Q: What does r2SCAN-L give for AgPtCu intermetallic (P4/nmm)?
A: The mean atomic volume is 15.0 Å³/atom.